Simulation summary

Formula & Space group & Functional & Remark & Transverse elastic wave velocity in the polycrystal [km s⁻¹] & Debye temperature (elastic) [K] \\
\hline
Sc$_8$AlInN$_{10}$ & P-1 & MACE-MPA-0 (machine-learned potential) & - & 5.474 & 802.5 \\
In$_3$PAs$_2$ & Imm2 & GFN1-xTB (tight binding) & - & 1.809 & 200.9 \\
Ta$_2$CuAl & Pmmm & PBEsol & - & 2.425 & 325.3 \\
MgScB$_4$ & Immm & PET-OMat-S (machine-learned potential) & - & 7.227 & 1100 \\
SnPbSi$_4$C$_5$Ge & Pm & PET-MAD-S 1.6 (machine-learned potential) & - & 4.082 & 558.8 \\
TaNbRe$_2$Si$_8$ & P-1 & PET-OMAD-S (machine-learned potential) & - & 4.009 & 553.2 \\
BaGa3Sn2 & P-3m1 & SevenNet-0 (machine-learned potential) & - & 0.836 & 94.55 \\
CaAsP$_2$ & C2/m & PET-OMAD-S (machine-learned potential) & - & 2.878 & 348.9 \\
Pd$_2$SiGe & P2$_1$ & PET-OMAD-S (machine-learned potential) & doubtful: it relaxed to a cell whose proportions differ from the given one's by over 8% & 1.853 & 254.7 \\
ReW$_2$O$_9$ & P-3m1 & MACE-MPA-0 (machine-learned potential) & - & 4.030 & 552.3 \\
Li$_2$AlInSe$_4$ & I-4 & PBE & - & 2.049 & 231.3 \\
TaNb2Sb & Ama2 & MACE-MPA-0 (machine-learned potential) & - & 2.862 & 359.4 \\
Zr$_2$AsP$_3$S$_{12}$ & Pm & PBE & - & 2.028 & 226.0 \\
TaNb$_3$P$_3$N & Pm & PET-OMat-S (machine-learned potential) & - & 3.848 & 517.6 \\
Hf$_2$TiSnO$_8$ & P2 & PBE & - & 2.654 & 372.9 \\
Ru3Rh & Imm2 & PET-OMat-S (machine-learned potential) & - & 3.602 & 497.0 \\